Computed values

S migration by the interstitial mechanism in PtAl2 [Fm-3m] (at rest S takes a site of Pt and pushes that atom out, at the highest saddle for diffusion in three dimensions, S next to 1 Pt and 6 Al, host Pt displaced off the lattice sites) was studied in r2SCAN, where its minimum S-Pt distance equals 2.24 Å, its minimum S-Al distance equals 2.25 Å and its off-centre distance of sulfur from the closest ideal platinum site (vacated) equals 1.16 Å.